Calculated properties

compound & space group & method & formation energy [eV/atom] & expt. \\
\hline
LiMgScTeO6 & #146 & r2SCAN & -2.42 & - \\
Mg8(TeO4)(SO4)7 & #35 & r²SCAN0 & -2.09 & - \\
NbIrSi & #216 & r2SCAN & -0.84 & - \\
MgCdS2 & #33 & r²SCAN+rVV10 & -1.23 & - \\
CsNi2Si2 & #139 & r2SCAN & -0.15 & - \\
Ti2PSe2 & P63mc & r2SCAN & -1.28 & - \\
Ni26Pt5AuGe31B & Pm & r2SCAN & -0.26 & - \\
Hf2Te11 & #12 & r²SCAN+D4 & -0.47 & - \\
Li2GaAlTe4 & #82 & HSE06+D3 & -0.75 & - \\
KCu2GeSe4 & #121 & r²SCAN+rVV10 & -0.47 & - \\
Sr4Bi2O & #14 & r²SCAN+rVV10 & -1.69 & - \\
TlBO2 & #76 & r²SCAN+rVV10 & -1.98 & - \\
UB6O12 & #148 & r2SCAN & -2.60 & - \\
ZrNb2C2 & Immm & r2SCAN & -0.74 & - \\
AlZr2O4(AsO4) & #82 & r2SCAN & -2.93 & - \\
Ca3Ga2Ge3O12 garnet & - & PBEsol & -2.32 & - \\
SbF5 & C2/c & r²SCAN+rVV10 & -2.43 & - \\
Ti3Ge2N6 & #166 & r2SCAN & -1.11 & - \\
Cu(NO3)2 & #14 & r²SCAN+U+rVV10 & -0.46 & Cu(NO3)2 (phase not stated): formation enthalpy -303 kJ/mol (298 K) \\
Sc2Hf3N6 & C2/m & r2SCAN & -1.94 & - \\
Cs7LiPt4Br8Cl16 & P2 & HSEsol & -1.31 & - \\
ScNi4Sn & F-43m & r2SCAN & -0.38 & - \\
HfVO3 & #148 & r²SCAN+U & -3.13 & - \\
V2W2O11 & P-1 & r²SCAN+D4 & -2.38 & - \\